Simulation summary

[DFT (PBEsol)] HfTiN2O (Cm, #8), +1.12% [100]/[010] shear strain (remark: doubtful): electron effective mass = 1.49 electron masses
[DFT (PBEsol)] ScZn2Se3F (P-6m2): electron effective mass = 0.40 electron masses
[r2SCAN meta-GGA] MgZn3SSe3 (Pm), +2% biaxial strain in the (001) plane: electron effective mass = 0.16 electron masses
[BLYP+D3] Cd2ZnTe3 (Cm, #8): electron effective mass = 0.05 electron masses
[WC] Li2TiWO6 (P4/m, #83): electron effective mass = 0.48 electron masses
[PBE+D4] InAl3N4 (P3m1, #156): electron effective mass = 0.26 electron masses
[DFT (PBEsol)] InAl3O6 (R3, #146): electron effective mass = 0.36 electron masses
[DFT-LDA] Sn4Se3S5 (Cm, #8): electron effective mass = 0.32 electron masses
[WC] MgCdZn2S4 (Amm2, #38), +1.2% (010) biaxial strain: electron effective mass = 0.16 electron masses
[DFT (PBEsol)] NaAuRe2O8 (I-4, #82), at 3 gigapascals: electron effective mass = 0.73 electron masses
[DFT (PBE)] ZrTi5N4O6 (Cm, #8), -0.5% (001) biaxial strain: electron effective mass = 1.21 electron masses
[DFT-LDA] zinc-blende tin monocarbide (F-43m, #216): electron effective mass = 0.08 electron masses
[DFT (PBEsol)] FeAsCl (Pmn21) (remark: doubtful): electron effective mass = 0.82 electron masses
[DFT (PBE)] NaLaHf2O6 (Pmm2) (remark: doubtful): electron effective mass = 0.59 electron masses
[r2SCAN meta-GGA] LaTiNO2 (Pmma): electron effective mass = 0.50 electron masses
[DFT (PBE)] Mg2ScGa3O8 (Cm, #8), +1.5% (001) biaxial strain: electron effective mass = 0.29 electron masses
[LDA+U] PSN (Pb2ScNbO6) (Amm2, #38) (remark: doubtful): electron effective mass = 1.04 electron masses
[vdW-DF] RbAgCl2 (P4/mmm): electron effective mass = 0.38 electron masses
[PBE+D3(BJ)] Sn3S5Se (P3m1, #156): electron effective mass = 0.37 electron masses
[PBE+D2] YAlN2 (P3m1, #156): electron effective mass = 0.25 electron masses
[DFT (PBE)] hafnium dioxide (HfO2) (Pca21, #29), uniaxial strain ε = +1.6% along [010]: electron effective mass = 1.82 electron masses
[DFT (PBEsol)] GeSiO4 (P21/c, #14), uniaxial strain ε = +1.5% along [001]: electron effective mass = 0.35 electron masses
[r2SCAN meta-GGA] Sr2HfZrO6 (I4/m, #87), +0.8% (001) biaxial strain: electron effective mass = 0.66 electron masses
[r2SCAN meta-GGA] demicheleite-(Cl) (bismuth thiochloride) (Pnma, #62), +0.5% (001) biaxial strain: electron effective mass = 0.70 electron masses
[DFT (PBEsol)] In4SeS3 (P3m1, #156): electron effective mass = 0.11 electron masses
[DFT (PBE)] Sr2TiSnO6 (I4/m, #87): electron effective mass = 0.58 electron masses
[r2SCAN meta-GGA] K6ZnS4 (P63mc): electron effective mass = 0.41 electron masses
[rev-vdW-DF2] PAsO4 (Pnma), -1.6% biaxial strain in the (001) plane: electron effective mass = 1.15 electron masses
[DFT (PBE)] Mo4SeTe7 (P3m1, #156) (remark: doubtful): electron effective mass = 0.57 electron masses
[RPBE] NaAg2AsS4 (I-42m, #121): electron effective mass = 0.27 electron masses
[PBE+D3(BJ)] In3GaS6 (R3): electron effective mass = 0.07 electron masses
[DFT (PBEsol)] K2CaC2O6 (R-3m), +4.5% uniaxial strain along [1-100], other dimensions held: electron effective mass = 0.69 electron masses